| compound | space group | functional | result |
|---|---|---|---|
| Fe3Zr2Sc | P4/mmm | r²SCAN + SOC | magnetic anisotropy constant 0.56 MJ/m³; magnetic anisotropy energy 0.11 meV per magnetic atom |
| In2Ti3Hf3 | Pmmm | r²SCAN + SOC | magnetic anisotropy constant 0.66 MJ/m³; magnetic anisotropy energy 0.22 meV per magnetic atom; spin magnetisation 0.05 T |
| BiMnS2Cl | Pnma | r²SCAN + SOC | magnetic anisotropy constant 0.26 MJ/m³; magnetic anisotropy energy 0.18 meV per magnetic atom |
| GdLiCl4 | I41/a | r²SCAN + SOC | magnetic anisotropy constant 0.091 MJ/m³; magnetic anisotropy energy 0.078 meV per magnetic atom |
| AlPdNiMn | I-4m2 | r²SCAN + SOC | magnetic anisotropy constant -0.40 MJ/m³; magnetic anisotropy energy -0.066 meV per magnetic atom |
| RhCo2 | Cm | r²SCAN + SOC | magnetic anisotropy constant 0.59 MJ/m³ |
| PtCo3Sc4 | R-3m | r²SCAN + SOC | magnetic anisotropy constant 1.96 MJ/m³; magnetic anisotropy energy 0.53 meV per magnetic atom |
| PdRh3V2 | Cmmm | r²SCAN + SOC | magnetic anisotropy constant 0.26 MJ/m³; magnetic anisotropy energy 0.067 meV per magnetic atom; magnetic anisotropy field 3.0 T; magnetic hardness parameter 2.57; bound on the energy product 10 kJ/m³ |
| Cr2CaS4 | Imma | r²SCAN + SOC | magnetic anisotropy constant 0.0065 MJ/m³; magnetic anisotropy energy 0.0028 meV per magnetic atom |
| Ga2MnY | Cmcm | r²SCAN + SOC | magnetic anisotropy constant 0.27 MJ/m³ |
| Al3CrSc2 | P63/mmc | r²SCAN + SOC | magnetic anisotropy constant 0.050 MJ/m³; magnetic anisotropy energy 0.033 meV per magnetic atom; magnetic anisotropy field 0.36 T; magnetic hardness parameter 0.72; bound on the energy product 24 kJ/m³ |
| Fe8MgY3 | R3m | r²SCAN + SOC | magnetic anisotropy constant -0.069 MJ/m³; magnetic anisotropy energy -0.011 meV per magnetic atom |
| IrPtZnO6 | P-31c | r²SCAN + SOC | magnetic anisotropy constant 2.90 MJ/m³; magnetic anisotropy energy 1.8 meV per magnetic atom |
| CoCrAs | P-62m | r²SCAN + SOC | magnetic anisotropy constant 0.19 MJ/m³; magnetic anisotropy energy 0.024 meV per magnetic atom; magnetic anisotropy field 0.38 T; magnetic hardness parameter 0.39; bound on the energy product 267 kJ/m³ |
| V5Zn | Cmmm | r²SCAN + SOC | magnetic anisotropy constant 0.087 MJ/m³; magnetic anisotropy energy 0.015 meV per magnetic atom |
| NiCo2 | C2/m | r²SCAN + SOC | magnetic anisotropy constant 0.16 MJ/m³; magnetic anisotropy energy 0.010 meV per magnetic atom; magnetic anisotropy field 0.25 T; magnetic hardness parameter 0.28; bound on the energy product 267 kJ/m³ |
| RuFeSi2 | P4/mmm | r²SCAN + SOC | magnetic anisotropy constant -0.075 MJ/m³; magnetic anisotropy energy -0.021 meV per magnetic atom |
| Pt2Pd8Rh | C2/m | r²SCAN + SOC | magnetic anisotropy constant 2.17 MJ/m³; magnetic anisotropy energy 2.2 meV per magnetic atom; magnetic anisotropy field 14 T; magnetic hardness parameter 4.09; bound on the energy product 32 kJ/m³ |
| MnCo5Ga2 | I4/mmm | r²SCAN + SOC | magnetic anisotropy constant 0.11 MJ/m³; magnetic anisotropy energy 0.010 meV per magnetic atom; magnetic anisotropy field 0.21 T; magnetic hardness parameter 0.28; bound on the energy product 181 kJ/m³ |
| Zn2Ni9V | P4/mmm | r²SCAN + SOC | magnetic anisotropy constant 0.11 MJ/m³; magnetic anisotropy energy 0.022 meV per magnetic atom; magnetic anisotropy field 1.3 T; magnetic hardness parameter 1.73; bound on the energy product 9 kJ/m³ |
| Cu4IrNi4 | I4/mmm | r²SCAN + SOC | magnetic anisotropy constant 14.5 MJ/m³; magnetic anisotropy energy 1.9 meV per magnetic atom; magnetic anisotropy field 120 T; magnetic hardness parameter 14.13; bound on the energy product 18 kJ/m³ |
| V3Cr2Mn | P4/mmm | r²SCAN + SOC | magnetic anisotropy constant -0.12 MJ/m³; magnetic anisotropy energy -0.0098 meV per magnetic atom |
| Co3LaGe2 | P63/mmc | r²SCAN + SOC | magnetic anisotropy constant -0.58 MJ/m³; magnetic anisotropy energy -0.12 meV per magnetic atom |
| RhCr | C2/m | r²SCAN + SOC | magnetic anisotropy constant 1.42 MJ/m³; magnetic anisotropy energy 0.24 meV per magnetic atom |